Computed values

compound, space group, system, theory, remark, result
a-In–Ga–Zn–O with cation ratio In:Ga:Zn = 1:4:1, -, "Ga atom (neighbours O at 1.81, 1.83, 1.83 and 1.86 Å; nearest metal Zn at 3.07 Å; 4.37 Å from the defect) at an O vacancy (charge +1; the missing O was bonded to 2 Ga and 1 Zn; nearest metals Zn at 1.8 Å, Ga at 1.8 Å, Ga at 2.3 Å, Zn at 3.5 Å and In at 3.6 Å)", r²SCAN, a learned potential made the glass; this form is never the stable one in HSE06, local s spin magnetization inside the PAW sphere 0.003 electrons; atomic p spin population (PAW sphere) 0.003 electrons; l = 2 spin population in the atom's PAW augmentation sphere 0.001 electrons
bare CoSi2(111) slab whose topmost trilayer is Si–Co–Si, -, "surface Si atom (bonded to 2 Co, and to N of the adsorbate; 0.1 Å above the adsorbate-free surface's top heavy atom; one of 2 alike) beside adsorbed atomic N, coverage 0.91 per nm²", r²SCAN on r²SCAN+rVV10 geometries, a bond of the surface opens, "Bader effective charge of silicon in the ground state 1.03 e; Bader charge on Si in the core-hole state, including the charge of the hole 0.41 e"
cubic GaAs, -, point defect H_As, G0W0 from r²SCAN + r²SCAN relaxation energies, "spin-orbit coupling matters here, and is left out; not converged with the cell's size; not checked against measurements", charge-state transition level (0/2-) referenced to the VBM 1.17 eV
α-GaN, -, "nearest-neighbor V_Ga–Al_Ga pair, charge 0, spin 3/2, about Cs symmetry, nucleus: Ga with 4 N at 1.93 to 1.95 Å, 1.93 Å from the atom with the most spin, mean of 2 alike", HSE06, the isotropic part lacks core polarization, ⁶⁹Ga A-tensor eigenvalue of least magnitude -27.9 MHz; middle principal value of A(⁶⁹Ga) by magnitude -30.7 MHz; principal value of A(⁶⁹Ga) with the greatest magnitude -31.1 MHz
"hydroxylated monoclinic HfO2(-111), with 2.3 terminal OH and 2.3 bridging OH per nm²", -, "reaction O-H* + Ta(NtBu)(NEt2)3 → O-Ta(NtBu)(NEt2)2* + HNEt2 (first ligand exchange), 1.31 nm² cell", ωB97M-V//r²SCAN+rVV10, not checked against measurements, "binding energy before reaction (negative if bound) -1.99 eV; net reaction energy including product desorption, from separated reactants to separated products -0.64 eV; energy of reaction from isolated reactants to isolated products, at the best site identified -2.89 eV; reaction energy to the adsorbed product state, referenced to the separated reactants, before desorption -1.93 eV; product desorption energy 1.28 eV"
"freestanding (110)-oriented film of rocksalt MgO (Fm-3m, 10 cation layers thick)", -, "2×2 cell, with 2 × (O replaced by 2 F) on each face per 50 Å² cell", r²SCAN+rVV10, not checked against measurements, "E_surf (mean of both faces, relative to the crystal and free HF and H2O at 0 K) 0.23 J/m2; energy relative to the bulk rock salt (Fm-3m) phase and free HF and H2O at 0 K 34.7 meV per cation; surface reaction energy for HF on the bare film, per O swapped for 2 F with H2O eliminated (negative if downhill) -3.836 eV; absolute electrostatic potential energy difference between the vacuum regions on either side of the slab 0.00 eV; IE shift vs. bare film (from bulk Ev, avg. of both faces) 1.86 eV"
hydroxylated monoclinic ZrO2(-111) with 4.5 bridging OH nm⁻², -, "reaction [C4H8O]H* + Ru(EtCp)2 → [C4H8O]Ru(EtCp)* + EtCpH (Ru(EtCp)2 = bis(ethylcyclopentadienyl)ruthenium) at a full inhibitor layer of butanal (bound by butanal + H* → C4H9O*; 3.0 per nm²), less one molecule per cell,, 1.33 nm² cell", r²SCAN+rVV10, an unconfirmed saddle, transition-state Bader charge of the reacting H atom 0.38 e; transition-state Bader charge of the reacting O atom -1.13 e; transition-state Bader charge of the reacting Ru atom 0.79 e; transition-state Bader charge of the reacting C atom -0.17 e
adsorbed BCl3 on a fluorinated α-Al2O3 (0001) surface carrying 15.3 bridging F atoms per nm², -, "coverage 0.73 per nm², intact", r²SCAN+rVV10, -, energy cost of deforming the surface to its adsorbed geometry 0.00 eV; deformation energy of the adsorbate 0.00 eV; interaction energy of the strained adsorbate and surface in the distortion/interaction analysis -0.31 eV; nonlocal dispersion component of E_ads -0.23 eV; ΔZPE_ads 0.01 eV; highest adsorbate harmonic frequency 949 cm⁻¹
cubic W, "Im-3m, no. 229", "Co solute atom at an W lattice site, coherent TB on (112),", RPBE on r²SCAN geometries, not checked against measurements, "ΔE_seg (site adjacent to the fault plane, nearest position, negative = segregation favored) -0.006 eV; E_seg at the most stable site near the fault, negative for binding -0.458 eV"
gas-phase reaction GaCl(NMe2)2 → Ga(NMe2)2 + Cl, -, -, ωB97M-V//PBE0-D3(BJ), not checked against measurements, bond dissociation enthalpy (BDE) at 298 K 443.8 kJ/mol; reaction free energy at 298 K and 1 bar 403 kJ/mol; reaction free energy at 500 K and 1 bar 375 kJ/mol; reaction free energy at 700 K and 1 bar 347 kJ/mol
the reaction CH2CHCHCHCCH* → CHCHCHCHCCH* + H* on Al-terminated θ-CuAl2(001), -, -, harmonic transition-state theory on rev-vdW-DF2, this method missed its lab check on barriers, log10 of the rate constant of the forward reaction in s⁻¹ at 200 °C 0.6; log10 of the rate constant of the forward reaction in s⁻¹ at 300 °C 2.8; log10 of the rate constant of the forward reaction in s⁻¹ at 400 °C 4.4; log10 of the backward rate constant in site⁻¹ s⁻¹ at 300 °C and unit coverages 1.4; log10 of the reaction probability per gas-surface collision at 300 °C 0.0
an isolated pair of neutral Mg and Cd atoms, -, "lowest electronic state found, classical scattering by the repulsive part of the potential, by centre-of-mass energy", scalar-relativistic r²SCAN, not checked against measurements, momentum-transfer cross section at 100 eV 3.69 Å²; momentum-transfer cross section at 300 eV 2.22 Å²; momentum-transfer cross section at 1000 eV 1.09 Å²; momentum-transfer cross section at 3000 eV 0.517 Å²
the reaction Ti(CH3CH(CH2)CH3)I3* → TiI3* + CH3CH(CH2)CH3* on Al-terminated γ-TiAl(110), -, -, optB88-vdW//rev-vdW-DF2, this method puts whole depositions too far uphill, "reaction energy relative to isolated adsorbed species, without coadsorbate interactions 0.02 eV"
H–N bond scission of NH* to H* + N* over the Si termination of TaSi2(10-12), -, -, harmonic transition-state theory on r²SCAN+rVV10//rev-vdW-DF2, the same calculation in rev-vdW-DF2 missed its lab check on barriers; the surface itself rearranges, log10 of the rate constant of the forward reaction in s⁻¹ at 200 °C -1.9; log10 of the rate constant of the forward reaction in s⁻¹ at 300 °C 0.7; log10 of the rate constant of the forward reaction in s⁻¹ at 400 °C 2.6; log10 of the backward rate constant in site⁻¹ s⁻¹ at 300 °C and unit coverages 1.7
gas-phase reaction Cr(PF3)3 → Cr(PF3)2 + PF3, -, -, a collision-limit estimate on ωB97M(2)//PBE0-D3(BJ), not checked against measurements; a ground state's spin is unsure, log10 of an upper bound on the high-pressure rate constant in s⁻¹ at 200 °C 4.6; log10 of an upper bound on the high-pressure rate constant in s⁻¹ at 300 °C 7.0; log10 of an upper bound on the high-pressure rate constant in s⁻¹ at 400 °C 8.7
substitutional Au on the S site in freestanding 1T-SnS2 monolayer, -, -, r²SCAN+rVV10, such values missed their lab check, charge-state transition level (+/0) referenced to the VBM 1.59 eV; charge-state transition level (+/0) under the CBM 0.37 eV; (+1/0) charge transition level relative to the vacuum level -5.53 eV